Simulation summary

formula, space group, case, functional, remark, QTAIM charge of the C atom with the defect in the +3 charge state [e], QTAIM charge of the C atom with the defect in the -2 charge state [e]
BiSbTe3, P2/m, "interstitial C, an ordered alloy", r2SCAN+rVV10, this charge state isn't settled, -1.00, -1.32